DFT results

Task: estimate the PBEsol on HSE06 geometries result for substitutional B on the C site (BC) in 3C-carborundum [F$\bar{4}$3m] (3C polytype, charge +1, spin 1, about C3v symmetry, nucleus: Si with 3 C at 1.89 Å and 1 B at 1.93 Å, 1.93 Å from the atom with the most spin) (remark: the ground state is unsure; the isotropic part lacks core polarization).
Answer: isotropic hyperfine constant a(²⁹Si) 12.5 MHz and ²⁹Si dipolar hyperfine coupling T (A∥ = a$_{iso}$ + 2T) 0.45 MHz

Task: estimate the r2SCAN on HSE06 geometries result for C on Si's site next to interstitial Co in diamond cubic Si [Fd-3m] (charge 0, spin 1/2, about C2v symmetry, nucleus: Si with 4 Si at 2.35 to 2.36 Å, 4.56 Å from the atom with the most spin, mean of 4 alike) (remark: the isotropic part lacks core polarization).
Answer: isotropic hyperfine constant a(²⁹Si) -13.8 MHz and ²⁹Si dipolar hyperfine coupling T (A∥ = a$_{iso}$ + 2T) -1.74 MHz

Q: What does HSE06 give for substitutional C on the O site (CO) in α-quartz silicon dioxide (charge -1, spin 1/2, about C1 symmetry, nucleus: Si with 3 O at 1.64 to 1.65 Å and 1 C at 1.74 Å, 1.74 Å from the atom with the most spin) (remark: the isotropic part lacks core polarization)?
A: The isotropic hyperfine constant a(²⁹Si) is 48.2 MHz and the ²⁹Si dipolar hyperfine coupling T (A∥ = a$_{iso}$ + 2T) is -3.68 MHz.

Task: estimate the DD-PBE0 on HSE06 geometries result for substitutional P on the N site (PN) in beta-trisilicon tetranitride (charge +1, spin 1/2, on the N site with 3 Si at a mean 1.73 Å, about C3h symmetry, nucleus: Si with 4 N at 1.72 to 1.74 Å, 3.97 Å from the atom with the most spin, mean of 6 alike) (remark: this charge is never the stable one; the isotropic part lacks core polarization).
Answer: isotropic hyperfine constant a(²⁹Si) -0.47 MHz and ²⁹Si dipolar hyperfine coupling T (A∥ = a$_{iso}$ + 2T) -0.21 MHz

Q: What does DD-PBE0 on HSE06 geometries give for substitutional Cu on the Si site (CuSi) in zincblende SiGe (an ordered alloy, charge 0, spin 1/2, about Cs symmetry, nucleus: Si with 4 Ge at 2.40 to 2.41 Å, 5.99 Å from the atom with the most spin) (remark: not the lowest state that a search found; not HSE06's ground state; probably depends on the cell's size; a mean over unlike nuclei or directions; sensitive to the k-mesh; rough, as it's sensitive to the k-mesh; the isotropic part lacks core polarization)?
A: The isotropic hyperfine constant a(²⁹Si) is -19.3 MHz and the ²⁹Si dipolar hyperfine coupling T (A∥ = a$_{iso}$ + 2T) is -5.28 MHz.

Task: estimate the HSE06 result for a nitrogen–silicon divacancy (VN–VSi) in orthorhombic disilicon dinitride oxide [Cmc2$_1$] (charge +1, spin 1, about C1 symmetry, nucleus: Si with 1 O at 1.62 Å and 3 N at 1.72 to 1.74 Å, 1.72 Å from the atom with the most spin, mean of 2 alike) (remark: the isotropic part lacks core polarization).
Answer: isotropic hyperfine constant a(²⁹Si) 15.7 MHz and ²⁹Si dipolar hyperfine coupling T (A∥ = a$_{iso}$ + 2T) -0.30 MHz